DFT results

orthorhombic K2Li2TeSe (No. 26) was studied in WC, where its directionally averaged hole effective mass (harmonic mean) equals 0.656 m_0.
Within HSE06+D3(BJ), monoclinic LiGaSSe (No. 8) is found to have a theoretical lowest direct bandgap of 1.724 eV.
cubic RuRh7 (No. 225) was studied in HSE06 (remark: doubtful), where its electronic DOS in a window of about ±0.2 eV centered on the Fermi energy equals 0.859 states/eV per atom.
Within PET-OMAD-S (machine-learned potential), monoclinic Zn4SSe2Te (No. 12) is found to have a min. optical phonon freq. at Γ (imag. as negative) of -40.10 1/cm.
Within HSE06, tetragonal Hg2STe (No. 115) (biaxial ε∥ = +1%, (001) plane) is found to have a V/N of 31 Å³ per atom.
Within r²SCAN-L, trigonal MgCd2HgS4 (No. 156) is found to have a V/N of 25 Å³ per atom.
CaF2 (Fm-3m) was studied in r2SCAN, where its E_f equals -4.2 eV per atom. Experimentally, it has a formation enthalpy of -1219.6 kJ/mol (fluorite, 298.15 K).
SrAg2S2 (I4/mmm) was studied in HSE06, where its V/N equals 22 Å³ per atom.
trigonal NaScSSe (No. 156) was studied in r2SCAN (remark: without LO-TO splitting), where its top zone-centre optical mode equals 328 1/cm.
Within HSE06, Ta2GaC MAX phase (No. 194) (ε_[1-100] = +2.4%, uniaxial) (remark: without LO-TO splitting) is found to have a top zone-centre optical mode of 697 1/cm.
Within HSE12, tetragonal MgPtNiZn (No. 119) is found to have a theoretical Eg of 0.0 eV.
Within r2SCAN, orthorhombic MgLaZn2In (No. 22) is found to have a theoretical Eg of 0.0 eV.